Computed values

Crystal & Symmetry & Functional & Shear modulus [GPa] & Young's modulus [GPa] \\
\hline
Ca₂CuO₆Te & P-1 & r2SCAN+U & 59 & 152 \\
ErRu₂Si₂ & I4/mmm & r2SCAN & 86 & 221 \\
niobium molybdenum oxide NbMoO$_4$ & P2/c & r2SCAN+U & 67 & 182 \\
YSbO$_3$ & Pnma & r2SCAN+rVV10 & 53 & 139 \\
MgIn$_4$P$_4$Te & R3m & r2SCAN+rVV10 & 27 & 71 \\
gallium vanadium oxide GaVO$_4$ & R3c & r2SCAN & 22 & 58 \\
AlNOF$_4$ & Pc & r2SCAN+rVV10 & 30 & 75 \\
thallium vanadium selenide Tl$_3$VSe$_4$ & I-43m & r2SCAN & 8 & 21 \\
ThMgNi$_4$ intermetallic & F-43m & r2SCAN & 53 & 141 \\
copper beryllium cobalt oxide CuBe$_2$CoO$_4$ & R3m & r2SCAN+U & 102 & 263 \\
Ca3Ge2Cl12 & C2/m & r2SCAN+rVV10 & 7 & 17 \\
η-Mn$_3$N$_2$ & I4/mmm & r2SCAN & 93 & 229 \\